First-principles data

As2Cd2Se3Sr4(10-14) surface [P63/mmc, no. 194]; r2SCAN+rVV10 (remark: perhaps lowered by a distortion); specific surface energy 0.8 J m-2
CuBe2AlS4 [I-4]; HSE06 hybrid DFT; calculated minimum vertical gap between the valence and conduction bands 3.45 eV
Cs2K2Mg3F10 [Cmce]; r2SCAN+rVV10; incompressibility 42 GPa
AgAlBe2O4 [P-3m1, no. 164]; HSE06 hybrid DFT; calculated bandgap 3.5 eV
CaCeAlO4 [I4mm]; r2SCAN+U; calculated bandgap 1.0 eV
Ba2ZnO2Te [P4/mmm]; HSE06 hybrid DFT; cell volume per atom 22 Å^3/atom
AlInO3 [C2/m, no. 12], ion: H, by: interstitial, directions: 1; a search for hops corrected in HSE06 (with a learned potential, which alone relaxed some or all structures); Em (H_i, lowest-barrier path, HSE06) 0.3 eV
Fe4P4Re3W(110) surface [Pmc21, no. 26], spin-unpolarized; r2SCAN meta-GGA; E_vac − EF 4.5 eV
CNNbSr [P4/nmm, no. 129]; r2SCAN meta-GGA; cell volume per atom 16 Å^3/atom
CaRh3Si2 [Imma, no. 74]; r2SCAN meta-GGA; incompressibility 166 GPa
MnSc2UHfN5 [Cm]; r2SCAN meta-GGA; largest local moment 3.93 Bohr magnetons; saturation magnetic polarisation Js 0.00 T; absolute spin polarisation at the Fermi level 0.00 %; magnetic energy difference ΔE = E_other − EFM (lowest-energy other order) -22 meV per magnetic atom
B4TaW3(001) surface [Pm, no. 6]; r2SCAN meta-GGA; specific surface energy 2.9 J m-2
CuVS3 [Pnma]; r2SCANh; magnetic moment 0.0 μB/atom
Mo3ZnSi5 [I4mm]; r2SCAN meta-GGA; largest local moment 0.20 Bohr magnetons; saturation magnetic polarisation Js 0.06 T; absolute spin polarisation at the Fermi level 12 %
Ag12Cd6MoSe12Sn4TaTe12 [C2, no. 5]; r2SCAN+rVV10; calculated bandgap 0.0 eV
LuNb3O13Pb4 [P1, no. 1]; r2SCAN meta-GGA; ρ 7.92 g cm⁻³; cohesive energy of the solid 5.89 eV atom⁻¹
As3Sn4 [R-3m, no. 166]; r2SCAN+rVV10; magnetic moment 0.0 μB/atom
BiF2I [P-3m1, no. 164]; r2SCAN+rVV10; incompressibility 60 GPa
Na2Ca(CO3)2 [P-4], (101) surface; r2SCAN meta-GGA (remark: perhaps lowered by a distortion); specific surface energy 0.4 J m-2
AsHO3 [C2/c, no. 15]; r2SCAN+D4; incompressibility 76 GPa
Ba2LaYPd4 [Pm]; r2SCAN meta-GGA; ρ 7.08 g cm⁻³; formation energy with respect to competing phases 28 meV atom⁻¹; cohesive energy of the solid 4.28 eV atom⁻¹; density of states at the Fermi level 0.71 per eV per atom
ClInS2Zn [I-4, no. 82]; HSE06 hybrid DFT; cell volume per atom 25 Å^3/atom
Rb2SnO2 [P212121]; HSE06 hybrid DFT; calculated minimum vertical gap between the valence and conduction bands 3.03 eV; calculated band gap including spin-orbit coupling 3.02 eV
In2N3Sc4 [R-3m, no. 166]; r2SCAN meta-GGA; cell volume per atom 15 Å^3/atom
CsPd2Pt4Si4 [I4/mmm, no. 139]; r2SCAN meta-GGA; calculated bandgap 0.0 eV
B4GaW4 [Immm, no. 71]; DFT (PBEsol); shear modulus 54 GPa; Young's modulus 153 GPa
In2Se [P63/mmc]; r2SCAN meta-GGA; ρ 6.07 g cm⁻³; formation energy with respect to competing phases 81 meV atom⁻¹; cohesive energy of the solid 2.81 eV atom⁻¹; density of states at the Fermi level 0.25 per eV per atom; vs experiment: In2Se (phase not stated): density 6.17 g/cm³
PbCdTeO6 [P312]; G0W0 from r2SCAN; calculated fundamental band gap from G₀W₀ 2.44 eV
Co3Sn2Zn [P-6m2, no. 187]; r2SCAN meta-GGA; magnetic moment 0.0 μB/atom
Mo2O4Zn [C2/c, no. 15]; r2SCAN+U; shear modulus 52 GPa; Young's modulus 139 GPa
Al7AsCaCdMn11O48Si11 [P1, no. 1], neutral O vacancy, O-rich limit; r2SCAN+U; E_f 2.2 eV
Li4BiInO6 [P2/c]; an optimally tuned hybrid (PBE-based); tuned amount of Fock exchange in the short range 28.4 %; position variance ⟨r²⟩ − ⟨r⟩² of the tuning Wannier function 1.03 Å²